formula; space group; system; method; remark; result; lab value
LaY₂NC₂; P3̄m1; (0001) in-plane biaxial strain of -2%; DFT (LDA); -; "density of states within about 0.2 eV of the Fermi level 1.113 states/eV per atom; energy relative to the unstrained cell 10.54 meV/atom; mean in-plane stress, positive in tension -5.162 GPa"; -
ilmenite CoMnO₃; -; -; DFT-HSE06; -; volume 9.6 Å³ per atom; -
Cd₂Be₄SOTe₄; C2; -; AK13; -; calculated smallest direct gap 1.939 eV; -
B20 PtAl; P2₁3; -; DFT-HSE06; -; volume 14.5 Å³ per atom; -
RuRh3; Pmmm; -; DFT-r2SCAN; without LO-TO splitting; highest zone-center phonon frequency 229 cm⁻¹; -
SrCaIr₄Ge₄; Cmmm; +1.5% biaxial (001) strain at constant perpendicular cell length; optB88-vdW; -; calculated band gap 0.00 eV; -
gallium vanadate (GaVO₄); Cmcm; -; DFT-PBEsol; -; "mean electronic relative permittivity 4.442; mean lattice thermal conductivity at 300 K 11.62 W/(m K); mean lattice thermal conductivity at 300 K with a single isotope of each element 11.68 W/(m K); long-wavelength refractive index (mean over directions) 2.108"; -
Co₂Ni₃Cu; P4/mmm; -; DFT-r2SCAN; -; net magnetic moment 0.94 μB per atom; -
ordered MgSb₀.₅As₁.₅; C2; -; DFT-PBEsol; -; formation energy -0.26 eV per atom; -
Cd₄SSeTe₂; Cm; -; HSEsol; -; bulk modulus 50 GPa; -
InAl3P2SbAs; Amm2; -; MS0; -; volume 24.5 Å³ per atom; -
MAX-phase Mo₂GaC; -; -; DFT-PBEsol; -; formation energy -0.20 eV per atom; -
CeIrCoO₆; P312; -; DFT-PBEsol; -; formation energy -1.69 eV per atom; -
Tl₂AgRhH₆; P3̄m1; -; OFR2; -; volume 13.5 Å³ per atom; -
HfZr3O8; P2/m; -; DFT-r2SCAN; -; "lowest optical phonon at the zone centre (negative if imaginary) 88.67 cm⁻¹; mean lattice thermal conductivity at 300 K 13.65 W/(m K); mean lattice thermal conductivity at 300 K with a single isotope of each element 13.79 W/(m K)"; -
Mg₂Ga₂S₃Te₂; P3̄m1; -; r²SCAN+D3(BJ); -; mean electron effective mass 0.30 electron masses; -
In₃BSbPAs₂; Cm; -; PET-MAD-S 1.6 (machine-learned potential); -; elastic Debye temperature 254.5 K; -
CoNi₇; Fm3̄m; -; DFT-HSE06; doubtful; bulk modulus 128 GPa; -
AgIr₂CuAl₄; P4mm; -; r²SCAN+D3(BJ); -; density of states within about 0.2 eV of the Fermi level 0.243 states/eV per atom; -
Cd₃S₂Se; P6₃mc; -; DFT-HSE06; -; calculated smallest direct gap 1.758 eV; -
La₃BiSe₃; C2/m; -; r²SCAN+D3(BJ)-ATM; -; volume 36.3 Å³ per atom; -
SrBi₂O₆; P3̄1m; +4.5% biaxial (101̄0) strain at constant perpendicular cell length; DD-RSH-CAM+SOC; -; calculated smallest direct gap 3.936 eV; -
α-tin monosulfide; -; -; DFT-r2SCAN; -; calculated smallest direct gap 1.489 eV; smallest direct gap = 1.3 eV (orthorhombic, bulk)
Cd2Zn3S2Se3; Imm2; +1.5% biaxial strain in the (001) plane, other dimensions held; DFT-r2SCAN; -; "mean distance to the nearest neighbour 2.488 Å; shortest distance from Se to its first shell of neighbours 2.481 Å; longest distance from Se to its first shell of neighbours 2.652 Å"; -